r2SCAN predicts that neutral antisite Li on the Na sublattice in sodium lithium tantalum oxide (NaLiTa2O6) in R3, #146 (40-atom supercell, referenced to the pure elements) (remark: doubtful: it includes the strain energy of another functional's geometry) has a formation energy of -0.1 eV.
PBEsol gives a neutral S vacancy in SrMg2CS in P3m1 (30-atom cell, from the pure elements) a formation energy of 4.1 eV.